{"compound": "Ga(OH)F2 + H2O → Ga(OH)2F + HF (gas-phase protonolysis)", "method": "ωB97X-D3(BJ)", "ΔS_r(T = 298 K, P = 1 bar) [J/(mol K)]": -14.5, "change in zero-point energy on reaction [kJ mol⁻¹]": -1.2}
{"compound": "the gas-phase reaction ZrCp(OH)3 → ZrCp(OH)2 + OH", "method": "PBE0-D3(BJ)", "remark": "not checked against measurements", "reaction entropy change at 298 K, 1 bar [J/(mol K)]": 147}
{"compound": "the gas-phase ligand exchange CoCl2 + SiH2Cl2 → CoHCl + SiHCl3", "method": "ωB97X-D3(BJ)", "ΔS_r(T = 298 K, P = 1 bar) [J/(mol K)]": 0.4, "change in zero-point energy on reaction [kJ mol⁻¹]": -5.6}
{"compound": "ReF6 + CH3OH → Re(CH3O)F5 + HF (gas-phase protonolysis)", "method": "ωB97X-D3(BJ)", "ΔS_r(T = 298 K, P = 1 bar) [J/(mol K)]": -10.0, "change in zero-point energy on reaction [kJ mol⁻¹]": -2.1}